Task: estimate the rev-vdW-DF2//r²SCAN+rVV10 result for the reaction C2H3O2* + H* → AcOH at a full inhibitor layer of acetic acid (bound by AcOH + OH* → C2H3O2* + H2O; 3.4 per nm²) on a-SiO2 with a surface OH coverage of 4.1 per nm² (surface cell area 1.45 nm²) (remark: r2SCAN+rVV10 missed its lab check on layers' densities and losses; one patch of a glass that a learned potential made; the slab has a lower form).
Answer: activation barrier 1.37 eV, reaction energy (to the adsorbed products) 0.70 eV, reaction energy (to the separated products) 1.41 eV and desorption energy of the gaseous product 0.72 eV

Q: What does HSE06-D3(BJ)//r²SCAN+rVV10 with a CCSD(T) cluster correction give for the etch step (*O)2(*SiH)SiF + HF(g) + H2O(g) → (*O)(*SiH)SiF2 + *OH + H2O(g) (HF breaking the Si-O back bond, with H2O as the proton's relay; O inserted in two of its back bonds) on Si(100)-(2×1):H with one H per dimer atom (cell area 1.18 nm²) (remark: r2SCAN+rVV10 missed its lab check on barriers)?
A: The activation barrier (from the adsorbed state) is 0.90 eV, the transition-state energy (relative to the separated reactants) is 0.18 eV and the reverse barrier (from the adsorbed products) is 0.87 eV.